Calculations on the reaction Ru(cymene)(tmm)* → Ru(CH2C(CH)CH2)(cymene)* + H* on Ru(0001) precovered with 5.0 H per nm² (1.59 nm² cell, cymene: p-cymene, tmm: trimethylenemethane) with harmonic transition-state theory on RPBE//rev-vdW-DF2 (remark: the search may have missed a lower arrangement of the layer; may be too fast, as any rise to the separated fragments isn't counted; the reactant is unbound in this method, so this means little) yield a log10 of the forward rate constant in s⁻¹ (200 °C) of 13.0, a log10 of the forward rate constant in s⁻¹ (300 °C) of 13.1 and a log10 of the forward rate constant in s⁻¹ (400 °C) of 13.1.
With harmonic transition-state theory on rev-vdW-DF2, we obtain for the reaction Mo(CH2CHCH2)Cp(CO)2* → Mo(CH2CHCH2)Cp(CO)* + CO* on Mo(110) precovered with 1.7 CH2CHCH2 per nm² (1.75 nm² cell) (remark: this method missed its lab check on clean surfaces' barriers; an adsorbed state may be short-lived; may be too fast, as any rise to the separated fragments isn't counted) a log10 of the forward rate constant in s⁻¹ (200 °C) of 11.4, a log10 of the forward rate constant in s⁻¹ (300 °C) of 11.6 and a log10 of the forward rate constant in s⁻¹ (400 °C) of 11.8.